Compound & Space group & System & Functional & Electron affinity [eV] \\
\hline
Br$_{2}$FY & Immm, no. 71 & atomically thin sheet, 4 monolayers & HSE06+D3 & 3.36 \\
AsCuSe$_{2}$ & Pna2$_{1}$, no. 33 & (100) face, slab thickness = 7.6 Å & r2SCAN meta-GGA & 4.61 \\